## aqueous oxidation of the Ge-Ge bond of GeH3-GeH3 (a cluster model of germanium) by H2O2 with HF, one-step oxidation mechanism, with 3 additional explicit waters, etchant as a preformed complex at 1 M
r2SCAN-D4/SMD//B3LYP-D4 results
remark: this method missed its lab check; B3LYP-D4 and ωB97M-V disagree, so the saddle may be misplaced; ωB97M-V's barriers for Ge and SiGe are far above those from measured etch rates
free energy of activation ΔG_act (25 °C, max. rise from reactants or any prior minimum): 105.8 kJ mol⁻¹
log10 k (Eyring, per bond, k in s⁻¹, 25 °C, 1 M preassociated etchant): -5.7

## the aqueous cleavage of the Ga-N bond of GaF2(H2O)-NHGa(OH)2(H2O) (a cluster model of GaN) by HF2⁻, 3 further explicit waters, etchant at 1 mol/L, a path on which the metal first binds the new group
ωB97M-V/SMD//B3LYP-D4 results
remark: this method missed its lab check; rough, as its top isn't a saddle; the metal has fewer neighbors than in many solids, so may react far more easily than its film; the metal may hold too few waters; ωB97M-V's barriers on metals are below measured ones; forms with a further bridge, which can be much lower, were left out
free energy of activation ΔG_act (25 °C, max. rise from reactants or any prior minimum): 56.5 kJ mol⁻¹
common logarithm of the transition-state theory (TST) rate per bond per second in 1 molar etchant at 25 °C: 2.9

## NH3-mediated Si–O bond scission in the SiO2 model cluster Si(OSiH3)3-OH in water, explicit solvation by 3 further H2O, 1 mol dm⁻³ etchant, associative mechanism as an alternative to the lowest route found
r2SCAN-D4/SMD//B3LYP-D4 results
remark: this method missed its lab check
free energy of activation ΔG_act (25 °C, max. rise from reactants or any prior minimum): 118.9 kJ mol⁻¹

## Nb-N scission by OH⁻ at an oxidized Nb nitride surface (aqueous, cluster model NbO(OH)2-NHNbO(OH)2), 3 additional explicit water molecules, 1 M etchant, hydrolysis
ωB97M-V/C-PCM//B3LYP-D4 results
remark: this method missed its lab check; the metal has fewer neighbors than in many solids, so may react far more easily than its film; the metal may hold too few waters; ωB97M-V's barriers on metals are below measured ones; forms with a further bridge, which can be much lower, were left out
free energy of activation ΔG_act (25 °C, max. rise from reactants or any prior minimum): 20.7 kJ mol⁻¹
common logarithm of the transition-state theory (TST) rate per bond per second in 1 molar etchant at 25 °C: 9.2

## Si(OSiH3)2(OH)-OH + OH⁻ Si-O bond-cleavage step in water, on a cluster model of SiO2, plus 3 explicit H2O, etchant conc. 1 M, proceeding associatively
PBE0-D3(BJ)/SMD//B3LYP-D4 results
remark: this method missed its lab check
free energy of activation ΔG_act (25 °C, max. rise from reactants or any prior minimum): 64.4 kJ mol⁻¹
common logarithm of the transition-state theory (TST) rate per bond per second in 1 molar etchant at 25 °C: 1.5

## aqueous-phase Si–H bond scission in Si(OH)3-H by water (aided by NH3), plus 3 explicit H2O, etchant conc. 1 M, proceeding associatively
ωB97M-V/SMD//B3LYP-D4 results
remark: this method missed its lab check
free energy of activation ΔG_act (25 °C, max. rise from reactants or any prior minimum): 76.8 kJ mol⁻¹
common logarithm of the transition-state theory (TST) rate per bond per second in 1 molar etchant at 25 °C: -0.7
log10 of the dilute-limit bimolecular TST rate constant per bond in M⁻¹ s⁻¹ at 25 °C: -0.7

## oxidation of the silicon model compound SiH(SiH3)2–H at the Si–H bond with HO2⁻ in water, without extra explicit H₂O, c(etchant) = 1 mol/L, stepwise oxidation route
DLPNO-CCSD(T)/CBS//B3LYP-D4 plus ωB97M-V/SMD solvation results
remark: this method missed its lab check; with so few waters the barrier may be far off
free energy of activation ΔG_act (25 °C, max. rise from reactants or any prior minimum): 42.4 kJ mol⁻¹
common logarithm of the transition-state theory (TST) rate per bond per second in 1 molar etchant at 25 °C: 5.4

## breaking of the Si-N bond of Si(OSiH3)(NH2)2-NHSiH3 by HF together with HCl in water (silicon oxynitride cluster model), 1 M pre-complexed etchant, +3 explicit H2O, associative route
ωB97M-V/C-PCM//B3LYP-D4 results
remark: this method missed its lab check; probably overstates the barrier, as another protonated group would leave first; ωB97M-V's Si-N barriers are far below those from measured etch rates
free energy of activation ΔG_act (25 °C, max. rise from reactants or any prior minimum): 35.7 kJ mol⁻¹
log10 k (Eyring, per bond, k in s⁻¹, 25 °C, 1 M preassociated etchant): 6.5

## Al–O cleavage reaction Al(OH)2(H2O)–OSi(OH)3 + H2O2 in water (aluminum silicate cluster model, O–O bond unbroken), 3 added explicit waters, c(etchant) = 1 mol/L, via initial addition of the new group to the metal
PBE0-D3(BJ)/SMD//B3LYP-D4 results
remark: this method missed its lab check; the metal has fewer neighbors than in many solids, so may react far more easily than its film; the metal may hold too few waters; ωB97M-V's barriers on metals are below measured ones; forms with a further bridge, which can be much lower, were left out
free energy of activation ΔG_act (25 °C, max. rise from reactants or any prior minimum): 56.8 kJ mol⁻¹
common logarithm of the transition-state theory (TST) rate per bond per second in 1 molar etchant at 25 °C: 2.8

## aqueous cleavage of the Si-N bond of Si(OSiH3)3-NHSiH3 (a cluster model of silicon oxynitride) by HO2⁻ (keeping its O-O bond), plus 3 explicit H2O, etchant conc. 1 M, proceeding associatively
r2SCAN-D4/SMD//B3LYP-D4 results
remark: this method missed its lab check; ωB97M-V's Si-N barriers are far below those from measured etch rates
free energy of activation ΔG_act (25 °C, max. rise from reactants or any prior minimum): 25.9 kJ mol⁻¹
common logarithm of the transition-state theory (TST) rate per bond per second in 1 molar etchant at 25 °C: 8.3

## rupture of the Si–N linkage upon HF2⁻ attack on Si(NH2)3–NH2 (a molecular model of silicon nitride) in aqueous media, plus 2 explicit H2O, etchant conc. 1 M, proceeding associatively
ωB97M-V/C-PCM//B3LYP-D4 results
remark: this method missed its lab check; ωB97M-V's Si-N barriers are far below those from measured etch rates
free energy of activation ΔG_act (25 °C, max. rise from reactants or any prior minimum): 54.6 kJ mol⁻¹
common logarithm of the transition-state theory (TST) rate per bond per second in 1 molar etchant at 25 °C: 3.2

## H2SO5 oxidation of the Ge–Ge linkage of Ge(GeH3)(OH)2-GeH3 (a molecular model of germanium) in water, 3 more explicit waters, c(etchant) = 1 mol/L, etchant preassembled, oxidation in multiple steps
r2SCAN-D4/SMD//B3LYP-D4 results
remark: this method missed its lab check; ωB97M-V's barriers for Ge and SiGe are far above those from measured etch rates
free energy of activation ΔG_act (25 °C, max. rise from reactants or any prior minimum): 59.5 kJ mol⁻¹
log10 k (Eyring, per bond, k in s⁻¹, 25 °C, 1 M preassociated etchant): 2.4

## aqueous-phase scission of the silicon–oxygen bond in Si(OSiH3)F2-OSiH3 (a molecular model for SiO2) by the F⁻ ion, no additional explicit waters, 1 M etchant, associative pathway
r2SCAN-D4/SMD//B3LYP-D4 results
remark: this method missed its lab check; rough, as its top isn't a saddle; with so few waters the barrier may be far off
free energy of activation ΔG_act (25 °C, max. rise from reactants or any prior minimum): 118.3 kJ mol⁻¹
common logarithm of the transition-state theory (TST) rate per bond per second in 1 molar etchant at 25 °C: -7.9

## B–O bond scission by H3PO4(aq) in the B(OH)2-OSi(OH)3 cluster model of borosilicate glass, no additional explicit waters, 1 M etchant, associative pathway
r2SCAN-D4/SMD//B3LYP-D4 results
remark: this method missed its lab check
free energy of activation ΔG_act (25 °C, max. rise from reactants or any prior minimum): 50.0 kJ mol⁻¹
common logarithm of the transition-state theory (TST) rate per bond per second in 1 molar etchant at 25 °C: 4.0

## the aqueous oxidation of the Si-Si bond of SiF3-Si(SiH3)(GeH3)2 (a cluster model of SiGe) by H2O2, 3 further explicit waters, etchant at 1 mol/L, multistep oxidation
ωB97M-V/C-PCM//B3LYP-D4 results
remark: this method missed its lab check
free energy of activation ΔG_act (25 °C, max. rise from reactants or any prior minimum): 76.3 kJ mol⁻¹
common logarithm of the transition-state theory (TST) rate per bond per second in 1 molar etchant at 25 °C: -0.6

## aqueous cleavage of the Ge-Ge bond of Ge(OH)2-Ge on an edge of a ten-atom cage cut from germanium and capped with H, as on a (100) face (a cluster model of germanium) by HF2⁻, plus 3 explicit H2O, etchant conc. 1 M, proceeding associatively
r2SCAN-D4/SMD//B3LYP-D4 results
remark: this method missed its lab check; ωB97M-V's barriers for Ge and SiGe are far above those from measured etch rates
free energy of activation ΔG_act (25 °C, max. rise from reactants or any prior minimum): 97.3 kJ mol⁻¹
common logarithm of the transition-state theory (TST) rate per bond per second in 1 molar etchant at 25 °C: -4.2